DFT results

| compound | symmetry | system | theory | remark | result |
|---|---|---|---|---|---|
| Mo₃WSTe₇ | Cm | neutral missing tellurium atom (site 1 of 7), 24-atom cell | HSE06 | - | calculated widest gap near the Fermi level 0.551 eV; calculated gap between filled and empty levels 0.551 eV |
| Sn3PtS6Te2 | Cm | - | r2SCAN | - | calculated widest gap near the Fermi level 0.296 eV; calculated gap between filled and empty levels 0.296 eV |
| mercury phosphide (HgP₂) | Pna2₁ | cadmium-on-mercury substitution, 25% Cd | PBEsol | - | calculated widest gap near the Fermi level 1.195 eV; calculated gap between filled and empty levels 1.195 eV |
| pyrite-type platinum pernitride | - | tantalum-on-platinum substitution, 1 in 8 | HSE06 | doubtful | calculated widest gap near the Fermi level 0.437 eV |
| cesium indium sulfide (CsIn₅S₈) | C2/m | neutral missing sulfur atom (site 4 of 4), 28-atom cell | DD-RSH-CAM | - | calculated widest gap near the Fermi level 2.156 eV; calculated gap between filled and empty levels 2.156 eV |
| KHgC2N2I | Cmcm | neutral I-on-Hg antisite, 28-atom cell | LDA | doubtful | calculated widest gap near the Fermi level 2.603 eV |
| Al₃In₄P₂As₅ | P1 | neutral phosphorus on the arsenic site (site 4 of 5), 28-atom cell | HSE06 | - | calculated widest gap near the Fermi level 1.531 eV; calculated gap between filled and empty levels 1.531 eV |
| barium copper fluoride (Ba₂CuF₆) | Cmce | - | HSE06 | doubtful | calculated widest gap near the Fermi level 4.753 eV |